Q: What does PBE give for γ′-CFe₄ (Pm3̄m) (-1.5% uniaxial strain parallel to [111])?
A: The volume per atom is 11 Å³ per atom.

Task: estimate the PBEsol result for NbHf7Si8 (Pmmm).
Answer: volume per atom 17 Å³ per atom

Task: estimate the PET-MAD-S 1.6 (machine-learned potential) result for Al4AsPSb2 (Pm).
Answer: volume per atom 25 Å³ per atom

Task: estimate the SevenNet-l3i5 (machine-learned potential) result for trigonal As₂GaIn₂P (P3m1) (+1% uniaxial strain parallel to [0001]).
Answer: volume per atom 27 Å³ per atom

Q: What does PBEsol give for tetragonal AuGaRe₂ (P4/mmm)?
A: The volume per atom is 15 Å³ per atom.

Q: What does rigid-ion Morse (force field) give for Mg2SnGeO6 (Cm)?
A: The volume per atom is 12 Å³ per atom.

Q: What does PBEsol give for tetragonal Co₅Mn₂Pt (P4/mmm)?
A: The volume per atom is 11 Å³ per atom.

Task: estimate the LDA result for tetragonal CuO₂Sn (P4mm).
Answer: volume per atom 15 Å³ per atom